Calculated properties

compound, system, theory, remark, result
reaction Mo(cyclo[CCHCHCHCH])(Cp)* → Mo(Cp)* + cyclo[CCHCHCHCH]* on Mo(111), -, harmonic transition-state theory on optB88-vdW//rev-vdW-DF2, the same calculation in rev-vdW-DF2 missed its lab check on barriers, decadic logarithm of the forward rate coefficient in s⁻¹ at 200 °C 5.6; decadic logarithm of the forward rate coefficient in s⁻¹ at 300 °C 7.0; decadic logarithm of the forward rate coefficient in s⁻¹ at 400 °C 7.9; base-10 logarithm of the per-site reverse rate constant in s⁻¹ at 300 °C and unit coverages 1.7
hydrogen-transfer step H2O* + Me-amd* → OH* + HMe-amd* over Ru(0001), "HMe-amd: N,N'-dimethylacetamidine, Me-amd: N,N'-dimethylacetamidinate", harmonic transition-state theory on optB88-vdW//rev-vdW-DF2, the same calculation in rev-vdW-DF2 missed its lab check on barriers, "log10 of the forward rate constant in s⁻¹ at 200 °C, per site at unit coverages 9.2; log10 of the forward rate constant in s⁻¹ at 300 °C, per site at unit coverages 9.4; log10 of the forward rate constant in s⁻¹ at 400 °C, per site at unit coverages 9.5; base-10 logarithm of the per-site reverse rate constant in s⁻¹ at 300 °C and unit coverages 10.8"